Computed values

formula & space group & system & theory & remark & γ$_{surf}$ [J/m^2] \\
\hline
Al$_5$PAsSb$_3$(11$\bar{2}$0) surface & R3m & d$_{slab}$ = 8.4 Å & TPSS & doubtful: it includes the strain energy of another functional's geometry & 0.52 \\
Zr$_6$PdTe$_2$(10$\bar{1}$0) surface & P$\bar{6}$2m & d$_{slab}$ = 20.0 Å & HISS & doubtful: it includes the strain energy of another functional's geometry & 1.48 \\
IrRh$_2$Pt(110) surface & P4/mmm & d$_{slab}$ = 5.7 Å & hybrid DFT (HSE06) & doubtful: it includes the strain energy of another functional's geometry & 2.66 \\
FeNiZn$_2$(110) surface & P4/mmm & d$_{slab}$ = 3.7 Å & DFT (PBEsol) & - & 1.82 \\
Fe$_2$Co$_3$(0001) surface & R$\bar{3}$m & d$_{slab}$ = 4.0 Å & DFT (PBEsol) & - & 3.00 \\
MnNi$_3$Ga(110) surface & C2/c & d$_{slab}$ = 7.8 Å & PET-OMat-S (machine-learned potential) & - & 1.95 \\
FeCoGaSi(110) surface & F$\bar{4}$3m & d$_{slab}$ = 3.9 Å & DFT (r2SCAN) & doubtful: the cells may be in different spin or electronic states, so their differences needn't come from the stated change & 1.28 \\
Ta$_2$Ge(101) surface & I4/mcm & d$_{slab}$ = 10.0 Å & HISS & doubtful: it includes the strain energy of another functional's geometry & 2.43 \\
Mn5Al & Cmmm & (100) surface, 5.8 Å film & MACE-MPA-0 (machine-learned potential) & - & 2.35 \\
Sr$_4$O$_3$F$_2$(001) surface & C2/m & d$_{slab}$ = 15.3 Å & PBEsol+D3 & - & 0.52 \\
Ta2PtAl3 & P63/mmc & (10-10) surface, 4.5 Å film & EAM (force field) & - & 1.31 \\
CdHg$_3$Te$_4$(11$\bar{2}$0) surface & R3m & d$_{slab}$ = 9.2 Å & DFT (PBEsol) & - & 0.19 \\
Ti$_2$RuNi$_2$Al$_5$(101) surface & P4/mmm & d$_{slab}$ = 5.7 Å & MACE-MPA-0 (machine-learned potential) & - & 2.17 \\
CdZn$_3$S$_3$Se(010) surface & Cm & d$_{slab}$ = 3.9 Å & r²SCAN+SOC & doubtful: it includes the strain energy of another functional's geometry & 0.37 \\
TiRhP(10$\bar{1}$0) surface & P$\bar{6}$2m & d$_{slab}$ = 5.4 Å & SevenNet-l3i5 (machine-learned potential) & - & 1.46 \\
Hg2Zn3SeTe4 & R3m & (11-20) surface, 8.7 Å film & hybrid DFT (HSE06) & - & 0.19 \\
Nb$_4$WMo$_5$(110) surface & P4/mmm & d$_{slab}$ = 6.8 Å & hybrid DFT (HSE06) & doubtful: it includes the strain energy of another functional's geometry & 3.15 \\
W4Ni3 & Cm & (010) surface, 5.3 Å film & WC & doubtful: it includes the strain energy of another functional's geometry & 3.00 \\
Pd$_{13}$Ni$_2$(100) surface & P$\bar{1}$ & d$_{slab}$ = 9.3 Å & DFT (PBEsol) & - & 1.99 \\
Mg$_3$Ge$_2$(100) surface & P4$_3$2$_1$2 & d$_{slab}$ = 10.6 Å & DFT (PBEsol) & - & 0.71 \\
Sc$_3$Ru$_3$Ge$_2$Si(10$\bar{1}$0) surface & P$\bar{6}$2m & d$_{slab}$ = 12.0 Å & vdW-DF2 & doubtful: it includes the strain energy of another functional's geometry & 1.44 \\
Sc$_2$InSe(11$\bar{2}$0) surface & P6$_3$/mmc & d$_{slab}$ = 3.6 Å & hybrid DFT (HSE06) & doubtful: it includes the strain energy of another functional's geometry & 0.96 \\
ZrRuIn(110) surface & Cmcm & d$_{slab}$ = 8.1 Å & DFT (r2SCAN) & - & 1.72 \\
Au2Sn3 & R-3c & (10-11) surface, 11.7 Å film & DFT (PBEsol) & - & 0.52 \\